{"compound": "AlMo4S8", "space_group": "F-43m", "method": "DFT-r2SCAN", "μ0M [T]": 0.050}
{"compound": "Bi2MnCl8", "space_group": "C2/m", "method": "r2SCAN+U+rVV10", "μ0M [T]": 0.21}
{"compound": "K2Cr2PuS6", "space_group": "C2/m", "method": "DFT-r2SCAN", "μ0M [T]": 0.45}
{"compound": "CrIrPt2", "space_group": "P4/mmm", "method": "DFT-r2SCAN", "μ0M [T]": 0.51, "spin polarization at the Fermi level [%]": 54}